Simulation summary

TaSbO5 [C2/c], random alloy | DFT-r2SCAN | energy of mixing -11.9 meV per atom | regular-solution interaction parameter -0.166 eV per shared site | density ρ 7.72 g cm⁻³ | (V − V_Vegard)/V_Vegard 0.0 %